DFT results

## cubic BN (F-43m) with Cd on 1.56% of the B sites (1.3×10²¹ cm⁻³), periodic array of neutral dopants, at the undoped r2SCAN lattice, no spin-orbit coupling
LAK on r2SCAN geometries results
remark: not checked against measurements
valence-band velocity renormalisation factor relative to the pristine band, unfolded, at one hole per dopant: 0.87
retained unfolding weight (valence band, at the level for 1 hole per dopant): 77 %
valence-band weight on Cd at the depth one hole per dopant would empty the band to: 2.0 %
replaced-atom fraction of the undoped host valence band at the level that one hole per dopant would reach: 0.3 %

## 2H-MoSe2 (P63/mmc) substitutionally doped with sulfur to 6.7×10²⁰ cm⁻³ (2.08% of the selenium sites), bulk layered material, ordered neutral dopants, lattice constants fixed at pristine r2SCAN+rVV10 values, SOC neglected
LAK on r2SCAN+rVV10 geometries results
remark: not checked against measurements
relative conduction band velocity at EF assuming one electron per dopant (doped over undoped, with the dopant-array band-folding correction): 0.99
conduction-band unfolding weight at the nominal Fermi energy for one electron per impurity: 100 %
proportion of conduction-band wavefunction weight on S sites at EF assuming one electron per dopant: 0.5 %
replaced-atom character of the undoped conduction band at the energy corresponding to a filling of one electron per dopant: 0.5 %

## rutile-phase GeO2 (space group P42/mnm) with 4.17% of the Ge atoms replaced by Mo (1.5×10²¹ cm⁻³), periodic charge-neutral doping, pristine r2SCAN lattice constants, SOC not included
LAK on r2SCAN geometries results
remark: not checked against measurements
relative conduction band velocity at EF assuming one electron per dopant (doped over undoped, with the dopant-array band-folding correction): 0.90
conduction-band unfolding weight at the nominal Fermi energy for one electron per impurity: 84 %
proportion of conduction-band wavefunction weight on Mo sites at EF assuming one electron per dopant: 5.8 %
replaced-atom character of the undoped conduction band at the energy corresponding to a filling of one electron per dopant: 2.4 %

## wurtzite CdSe (P63mc) with Al on 6.25% of the Cd sites (1.1×10²¹ cm⁻³), periodic array of neutral dopants, at the undoped r2SCAN+rVV10 lattice, no spin-orbit coupling
HSE06 on r2SCAN geometries results
remark: not checked against measurements
Fermi velocity relative to that of the undoped band, corrected for supercell zone folding: 1.02
Bloch spectral weight of the unfolded band at the Fermi level EF: 94 %
Al character of the band at the Fermi surface: 4.0 %
Fermi-surface band character from the original atom on the dopant site, before substitution: 2.8 %

## ZnO (P63mc) with As on 2.78% of the Zn sites (1.2×10²¹ cm⁻³), periodic array of neutral dopants, at the undoped r2SCAN lattice, site symmetry m, no spin-orbit coupling
r2SCAN results
remark: not checked against measurements; another form is close in energy, and other methods may prefer it
Fermi velocity relative to that of the undoped band, corrected for supercell zone folding: 0.92
Bloch spectral weight of the unfolded band at the Fermi level EF: 90 %
As character of the band at the Fermi surface: 2.2 %
Fermi-surface band character from the original atom on the dopant site, before substitution: 1.2 %

## crystalline ZnSe (F-43m) containing 6.25 Br_Se impurities per hundred Se sites (1.4×10²¹ cm⁻³), periodic charge-neutral doping, pristine r2SCAN lattice constants, SOC not included
LAK on r2SCAN geometries results
remark: not checked against measurements
Fermi velocity relative to that of the undoped band, corrected for supercell zone folding: 0.98
Bloch spectral weight of the unfolded band at the Fermi level EF: 94 %
Br character of the band at the Fermi surface: 3.6 %
Fermi-surface band character from the original atom on the dopant site, before substitution: 2.7 %

## AlN (P63mc) at a doping level of 1.3×10²¹ cm⁻³ (2.78% substitution of Al by Ga), periodic charge-neutral doping, pristine r2SCAN lattice constants, SOC not included
TASK on r2SCAN geometries results
remark: not checked against measurements
relative conduction band velocity at EF assuming one electron per dopant (doped over undoped, with the dopant-array band-folding correction): 0.98
conduction-band unfolding weight at the nominal Fermi energy for one electron per impurity: 91 %
proportion of conduction-band wavefunction weight on Ga sites at EF assuming one electron per dopant: 8.8 %
replaced-atom character of the undoped conduction band at the energy corresponding to a filling of one electron per dopant: 1.8 %

## InAlP2 in space group P-4m2 doped to 3.4×10²⁰ cm⁻³ with C on the P sublattice (1.56% of sites), periodically doped ordered alloy, neutral impurities, r2SCAN cell parameters from before doping, excluding SOC
LAK on r2SCAN geometries results
remark: not checked against measurements
Fermi velocity relative to that of the undoped band, corrected for supercell zone folding: 0.98
Bloch spectral weight of the unfolded band at the Fermi level EF: 96 %
C character of the band at the Fermi surface: 2.0 %
Fermi-surface band character from the original atom on the dopant site, before substitution: 1.2 %

## wurtzite CdSe (P63mc) with Al on 2.78% of the Cd sites (4.9×10²⁰ cm⁻³), periodic array of neutral dopants, at the undoped r2SCAN+rVV10 lattice, no spin-orbit coupling
TASK on r2SCAN geometries results
remark: not checked against measurements
Fermi velocity relative to that of the undoped band, corrected for supercell zone folding: 0.99
Bloch spectral weight of the unfolded band at the Fermi level EF: 98 %
Al character of the band at the Fermi surface: 1.1 %
Fermi-surface band character from the original atom on the dopant site, before substitution: 1.5 %

## crystalline ZnSe (F-43m) containing 6.25 As_Se impurities per hundred Se sites (1.4×10²¹ cm⁻³), periodic charge-neutral doping, pristine r2SCAN lattice constants, SOC not included
r2SCAN results
remark: not checked against measurements; the mass is rough, as the band is strongly mixed
Fermi velocity relative to that of the undoped band, corrected for supercell zone folding: 1.03

## SiGe (F-43m) with O on 3.12% of the Ge sites (7.3×10²⁰ cm⁻³), ordered alloy, periodic array of neutral dopants, at the undoped r2SCAN lattice, site symmetry mm2, no spin-orbit coupling
TASK on r2SCAN geometries results
remark: not checked against measurements
relative conduction band velocity at EF assuming one electron per dopant (doped over undoped, with the dopant-array band-folding correction): 0.93
conduction-band unfolding weight at the nominal Fermi energy for one electron per impurity: 67 %
proportion of conduction-band wavefunction weight on O sites at EF assuming one electron per dopant: 1.9 %
replaced-atom character of the undoped conduction band at the energy corresponding to a filling of one electron per dopant: 1.6 %

## heavily doped InGaZnO4 (R3m) in which 1.4×10²¹ yttrium atoms per cm³ replace 11.1% of the gallium atoms, periodically doped crystal, Ga and Zn segregated by layer, neutral dopants, cell held at the pristine r2SCAN size and shape, no spin-orbit interaction
r2SCAN results
remark: not checked against measurements
relative conduction band velocity at EF assuming one electron per dopant (doped over undoped, with the dopant-array band-folding correction): 1
conduction-band unfolding weight at the nominal Fermi energy for one electron per impurity: 95 %
proportion of conduction-band wavefunction weight on Y sites at EF assuming one electron per dopant: 1.1 %
replaced-atom character of the undoped conduction band at the energy corresponding to a filling of one electron per dopant: 1.8 %

## Si-doped MgZnO2 (Pmc2₁), 6.25% Si_Zn, 1.3×10²¹ cm⁻³, periodically doped ordered alloy, neutral impurities, r2SCAN cell parameters from before doping, excluding SOC
LAK on r2SCAN geometries results
remark: not checked against measurements
Fermi velocity relative to that of the undoped band, corrected for supercell zone folding: 0.98
Bloch spectral weight of the unfolded band at the Fermi level EF: 94 %
Si character of the band at the Fermi surface: 0.9 %
Fermi-surface band character from the original atom on the dopant site, before substitution: 1.9 %

## ZnO (P63mc) at a doping level of 2.6×10²¹ cm⁻³ (6.25% substitution of Zn by Mn), periodic charge-neutral doping, pristine r2SCAN lattice constants, SOC not included
TASK on r2SCAN geometries results
remark: not checked against measurements
relative conduction band velocity at EF assuming one electron per dopant (doped over undoped, with the dopant-array band-folding correction): 1
conduction-band unfolding weight at the nominal Fermi energy for one electron per impurity: 98 %
proportion of conduction-band wavefunction weight on Mn sites at EF assuming one electron per dopant: 1.8 %
replaced-atom character of the undoped conduction band at the energy corresponding to a filling of one electron per dopant: 2.7 %

## AlN (P63mc) at a doping level of 1.3×10²¹ cm⁻³ (2.78% substitution of N by As), periodic charge-neutral doping, pristine r2SCAN lattice constants, SOC not included
TASK on r2SCAN geometries results
remark: not checked against measurements
relative conduction band velocity at EF assuming one electron per dopant (doped over undoped, with the dopant-array band-folding correction): 0.93
conduction-band unfolding weight at the nominal Fermi energy for one electron per impurity: 69 %
proportion of conduction-band wavefunction weight on As sites at EF assuming one electron per dopant: 1.2 %
replaced-atom character of the undoped conduction band at the energy corresponding to a filling of one electron per dopant: 1.0 %

## GaN (P63mc) with Y on 1.39% of the Ga sites (6.1×10²⁰ cm⁻³), periodic array of neutral dopants, at the undoped r2SCAN lattice, no spin-orbit coupling
LAK on r2SCAN geometries results
remark: not checked against measurements
relative conduction band velocity at EF assuming one electron per dopant (doped over undoped, with the dopant-array band-folding correction): 1
conduction-band unfolding weight at the nominal Fermi energy for one electron per impurity: 98 %
proportion of conduction-band wavefunction weight on Y sites at EF assuming one electron per dopant: 0.5 %
replaced-atom character of the undoped conduction band at the energy corresponding to a filling of one electron per dopant: 0.5 %

## Si-doped cubic BN (F-43m) with 6.25% of the B sites substituted (5.3×10²¹ cm⁻³), periodic charge-neutral doping, pristine r2SCAN lattice constants, SOC not included
HSE06 on r2SCAN geometries results
remark: not checked against measurements
Fermi velocity relative to that of the undoped band, corrected for supercell zone folding: 1.06
Bloch spectral weight of the unfolded band at the Fermi level EF: 95 %
Si character of the band at the Fermi surface: 13 %
Fermi-surface band character from the original atom on the dopant site, before substitution: 4.0 %

## crystalline GaSb (F-43m) containing 6.25 Si_Ga impurities per hundred Ga sites (1.1×10²¹ cm⁻³), ordered neutral dopants, r2SCAN+rVV10 lattice parameters of the pristine host, spin-orbit coupling neglected
r2SCAN results
remark: not checked against measurements
Fermi velocity relative to that of the undoped band, corrected for supercell zone folding: 0.99
Bloch spectral weight of the unfolded band at the Fermi level EF: 89 %
Si character of the band at the Fermi surface: 6.1 %
Fermi-surface band character from the original atom on the dopant site, before substitution: 2.9 %

## Na-substituted ZnTe (F-43m, 3.12% Na occupancy on the Zn site, 5.6×10²⁰ cm⁻³), ordered neutral dopants, r2SCAN+rVV10 lattice parameters of the pristine host, spin-orbit coupling neglected
r2SCAN results
remark: not checked against measurements
Fermi velocity relative to that of the undoped band, corrected for supercell zone folding: 0.91
Bloch spectral weight of the unfolded band at the Fermi level EF: 88 %
Na character of the band at the Fermi surface: 0.2 %
Fermi-surface band character from the original atom on the dopant site, before substitution: 0.5 %

## InN (P63mc) at a doping level of 2.0×10²¹ cm⁻³ (6.25% substitution of In by Sn), periodic charge-neutral doping, pristine r2SCAN lattice constants, SOC not included
HSE06 on r2SCAN geometries results
remark: not checked against measurements
Fermi velocity relative to that of the undoped band, corrected for supercell zone folding: 1.02
Bloch spectral weight of the unfolded band at the Fermi level EF: 96 %
Sn character of the band at the Fermi surface: 4.2 %
Fermi-surface band character from the original atom on the dopant site, before substitution: 2.5 %

## S-substituted AlAs (F-43m, 1.56% S occupancy on the As site, 3.4×10²⁰ cm⁻³), periodic charge-neutral doping, pristine r2SCAN lattice constants, SOC not included
HSE06 on r2SCAN geometries results
remark: not checked against measurements
Fermi velocity relative to that of the undoped band, corrected for supercell zone folding: 1.01
Bloch spectral weight of the unfolded band at the Fermi level EF: 96 %
S character of the band at the Fermi surface: 2.3 %
Fermi-surface band character from the original atom on the dopant site, before substitution: 0.6 %

## InN (space group P6_3mc) doped with 4.5×10²⁰ cm⁻³ of Te replacing 1.39% of the N atoms, periodic charge-neutral doping, pristine r2SCAN lattice constants, SOC not included
LAK on r2SCAN geometries results
remark: not checked against measurements
Fermi velocity relative to that of the undoped band, corrected for supercell zone folding: 1
Bloch spectral weight of the unfolded band at the Fermi level EF: 97 %
Te character of the band at the Fermi surface: 0.7 %
Fermi-surface band character from the original atom on the dopant site, before substitution: 0.8 %

## Si3Ge (P-4m2) with Pb on 4.17% of the Si sites (1.5×10²¹ cm⁻³), ordered alloy, periodic array of neutral dopants, site beside 2 Si and 2 Ge, at the undoped r2SCAN lattice, site symmetry mm2, no spin-orbit coupling
HSE06 on r2SCAN geometries results
remark: not checked against measurements; another form is close in energy, and other methods may prefer it
relative conduction band velocity at EF assuming one electron per dopant (doped over undoped, with the dopant-array band-folding correction): 1
conduction-band unfolding weight at the nominal Fermi energy for one electron per impurity: 95 %
proportion of conduction-band wavefunction weight on Pb sites at EF assuming one electron per dopant: 4.6 %
replaced-atom character of the undoped conduction band at the energy corresponding to a filling of one electron per dopant: 3.0 %

## anatase TiO2 (I41/amd) with Si on 1.56% of the Ti sites (4.6×10²⁰ cm⁻³), periodic array of neutral dopants, at the undoped r2SCAN lattice, no spin-orbit coupling
LAK on r2SCAN geometries results
remark: not checked against measurements
relative conduction band velocity at EF assuming one electron per dopant (doped over undoped, with the dopant-array band-folding correction): 0.98
conduction-band unfolding weight at the nominal Fermi energy for one electron per impurity: 98 %
proportion of conduction-band wavefunction weight on Si sites at EF assuming one electron per dopant: 0.0 %
replaced-atom character of the undoped conduction band at the energy corresponding to a filling of one electron per dopant: 1.5 %